Simulation summary

Task: estimate the LDA result for 3-layer WSe₂ with AbA BcB CaC stacking (sites lettered from the bottom, anions in capitals, doped by two symmetric gates, carriers at 300 K, atoms held fixed, steps are vacuum above minus below, each extrapolated to the plane midway between the outermost atoms) (remark: the same calculation in r2SCAN+rVV10 missed its lab check).
Answer: electrostatic potential step with 3×10¹³ electrons per cm² -56.6 mV